First-principles data

Compound; Case; Functional; Remark; Oxygen-17 quadrupolar coupling C_Q [MHz]
InGaZnO4 with an amorphous structure; "O atom (bonded to 3 In and 1 Ga; 3.29 Å from the defect) at interstitial H (charge -1; as H on metal; nearest metals Zn at 1.7 Å, In at 1.9 Å, Zn at 2.4 Å, In at 3.1 Å and Ga at 3.5 Å)"; LAK on r²SCAN geometries; "such values missed their lab check; a learned potential made the glass; usually not the lowest form at this charge; the sign means little, as η is near 1"; 2.14